L12 VPt3 | DFT (LDA) (remark: doubtful: the run may have ended in a false, metastable or unconverged electronic or spin state) | density of states within about 0.2 eV of the Fermi level 1.853 states/eV per atom | mean Fermi velocity 1.843 10⁵ m/s | largest spin moment on one atom 0.001 μB [expt.: VPt3 (phase not stated): ordered moment = 1 μB (for V, 1.7 K, atomically ordered)]
Pb3CdSnS5 (lead cadmium tin sulfide) (space group R3m, No. 160) | DFT-r2SCAN | volume 25 Å³ per atom
intermetallic TaRuCu4 (space group F-43m, No. 216) | DFT-PBEsol (remark: without LO-TO splitting) | top optical phonon 405 cm⁻¹
Mg4ZnHgAs4 (space group P3m1), -4.5% uniaxial strain along [0001] | DFT-HSE06 | theoretical smallest direct gap 0.784 eV | median energy of the optical transitions 4.051 eV | energy relative to the unstrained cell 13.01 meV/atom | uniaxial stress, positive in tension -4.348 GPa
BaSbAs2 (space group C2/m, No. 12) | DFT-r2SCAN | energy of formation -0.8 eV per atom
Hf2Si (hafnium silicide) (space group I4/mcm, No. 140), +3% [100] uniaxial strain, lateral dimensions fixed | SCAN | density of states within about 0.2 eV of the Fermi level 0.395 states/eV per atom
ordered In0.2Ga0.8Sb (space group Imm2, No. 44), using the InAl4Sb5 cell parameters | GW (G0W0 from r2SCAN) | theoretical smallest direct gap 0.600 eV
intermetallic SrAuSn2 (space group Cmcm, No. 63), uniaxially strained by -1% along [100] | vdW-DF-cx | density of states within about 0.2 eV of the Fermi level 0.356 states/eV per atom